Calculated properties

Compound; Space group; Case; Theory; Remark; Result
amorphous In-Ga-Zn-O (In:Ga:Zn = 2:1:3); -; In atom (bonded to 5 O at 2.05 to 2.49 Å), pristine structure from quench run 3; LAK on r2SCAN geometries; "such values missed their lab check, which had only other elements; a learned potential made the glass"; ¹¹⁵In quadrupolar coupling constant C_Q -176 MHz
thermal MoI₄/Si₃H₈ ALD of MoSi₂ on tetragonal MoSi₂(110) with Mo/Si termination; -; doses: 10 Pa for 2 s then 100 Pa for 10 s, with 5 s purges; a mean-field microkinetic model on rev-vdW-DF2 (worse than guessing on published processes); "this model missed its lab check; growth from the precursor alone may be false; some by-products' volatility is assumed; no growth of MoSi2; that may be false, as this functional puts deposition too far uphill"; "net growth per cycle (GPC) of Mo at 100 °C 0.00 atoms/nm²; net growth per cycle (GPC) of Si at 100 °C 0.00 atoms/nm²; net growth per cycle (GPC) of Mo at 200 °C 0.00 atoms/nm²; net growth per cycle (GPC) of Si at 200 °C 0.00 atoms/nm²; net growth per cycle (GPC) of Mo at 300 °C 0.080 atoms/nm²; net growth per cycle (GPC) of Si at 300 °C 0.16 atoms/nm²"
Cr at the Σ5 (310)[001] symmetric tilt grain boundary in fcc Rh; -; most stable site, one solute atom per 0.91 nm²; r2SCAN; -; "shortest Cr-Rh distance from the solute 2.59 Å; QTAIM charge of the Cr solute 1.03 e; m_Hirshfeld of the Cr solute 2.40 μB; Voronoi volume VV of solute Cr 13.4 Å3"
rutile tin(IV) oxide; -; Mo_Sn defect, charge 0, spin 1, about C2h symmetry, nucleus: Sn with 6 O at 2.06 to 2.07 Å, 3.72 Å from the atom with the most spin, mean of 2 alike; DD-PBE0 on HSE06 geometries; -; Voronoi spin population of the atom 0.004 electrons
tetragonal SrTiO3; I4/mcm; Tc on Ti's site, charge +1, spin 1, about C1 symmetry, nucleus: Tc with 6 O at 1.89 to 2.01 Å, part of the defect and with the most spin; DD-PBE0 on HSE06 geometries; "transition-metal guests' couplings missed their lab check; some of the distortion may be the host's own; the orbital term is left out, and may be large"; "isotropic hyperfine coupling constant a_iso of ⁹⁹Tc -315 MHz; ⁹⁹Tc dipolar hyperfine constant b (A∥ = a + 2b) 63.9 MHz"
gaseous SiH3I; -; name: iodosilane; binary-encounter-Bethe (BEB) theory on G0W0 levels//ωB97X-D3(BJ); not checked against measurements; "12 eV total electron ionisation (EI) cross-section 0.777 Å²; 15 eV total electron ionisation (EI) cross-section 2.53 Å²; 20 eV total electron ionisation (EI) cross-section 5.19 Å²; 30 eV total electron ionisation (EI) cross-section 8.40 Å²; 50 eV total electron ionisation (EI) cross-section 10.1 Å²; 70 eV total electron ionisation (EI) cross-section 9.96 Å²"
InGaZnO4; P2/m; N on O's site next to a vacancy of Zn, with its cations ordered, on the O site with 2 Ga + 2 Zn neighbours at a mean 1.99 Å, net spin 1 μB at charge +2 and 2 μB at charge +1, in a metastable form at charge +2; HSE06; "the same atoms are lower as another defect; such values missed their lab check"; "Franck–Condon relaxation energy in charge state +2 after a vertical transition from charge state +1 1.50 eV; Huang–Rhys factor S for relaxation in charge state +2 from the geometry of charge state +1 61; effective mode energy in charge state +2, one-dimensional +2/+1 configuration coordinate 22 meV; Franck–Condon relaxation energy in charge state +1 after a vertical transition from charge state +2 1.77 eV; Huang–Rhys factor S for relaxation in charge state +1 from the geometry of charge state +2 64; effective mode energy in charge state +1, one-dimensional +2/+1 configuration coordinate 25 meV"
α-quartz silicon(IV) oxide; P3₂21; Be_Si defect; HSE06; this charge state isn't settled; off-centre displacement of the Be atom at charge +2 0.93 Å
(Al,Ta)-codoped Hf₀.₅Zr₀.₅O₂ in the non-polar Pbcn phase, with Al on 6.25% and Ta on 6.25% of cation sites; -; lattice-matched to the polar phase's (001) plane under 0% biaxial strain, own minimum-energy orientation, cation disorder from a single Hf₁₄Zr₁₄Al₂Ta₂O₆₄ SQS; PBEsol; not checked against measurements; "shortest cell edge in the pseudocubic setting 4.996 Å; median of the three pseudocubic lattice parameters 5.243 Å; longest edge of the pseudocubic cell 5.559 Å"
gaseous FeCp(CO)2; -; name: dicarbonyl(cyclopentadienyl)iron; binary-encounter-Bethe (BEB) theory on Hartree-Fock orbitals with an ωB97M-V threshold; not checked against measurements; "8 eV total electron ionisation (EI) cross-section 0.0877 Å²; 10 eV total electron ionisation (EI) cross-section 0.506 Å²; 12 eV total electron ionisation (EI) cross-section 1.30 Å²; 15 eV total electron ionisation (EI) cross-section 2.45 Å²"
WCl5 adsorbed on bare Pd(111); -; coverage 0.95 per nm², intact; r2SCAN+rVV10; -; "deformation energy of the surface 0.08 eV; E_def(adsorbate) 2.11 eV; adsorbate-surface interaction energy relative to the deformed fragments -5.80 eV; Ec^nl contribution to E_ads -0.95 eV; ΔZPE of adsorption 0.00 eV; highest harmonic vibrational frequency of the adsorbate 355 cm⁻¹"
β-Si₃N₄(0001) surface terminated with 6.0 NH₂ and 6.0 NH per nm²; -; "band of the antisymmetric Si-C stretch of CH3 bonded to Si (mixed with the rock of CH3 bonded to Si; the lower in wavenumber of 2 such; one mode per cell) at the reacting site after the step N-H* + SiMe3(NMe2) → N-SiMe2(NMe2)* + CH4, cell covering 1.5 square nanometres"; rev-vdW-DF2; "such values missed their lab check in r2SCAN+rVV10; the product may have lower forms"; harm. freq. 660 cm⁻¹